Computed values

With r²SCAN, we obtain for Zn9In3Ga2 (space group Immm, No. 71) a product of resistivity and electron mean free path along the least favourable axis of 9.71 ×10⁻¹⁶ Ω m².
With r²SCAN, we obtain for NbPdAuZn (space group P4mm, No. 99) a product of resistivity and electron mean free path along the least favourable axis of 18.5 ×10⁻¹⁶ Ω m².
With r²SCAN, we obtain for Ir4AlB3 (space group Pmmm) a product of resistivity and electron mean free path along the least favourable axis of 29.1 ×10⁻¹⁶ Ω m².
Calculations on TaCo2B3 (space group Pnma, No. 62) with r²SCAN yield a product of resistivity and electron mean free path along the least favourable axis of 22.6 ×10⁻¹⁶ Ω m² and a current spin polarization of 35 %.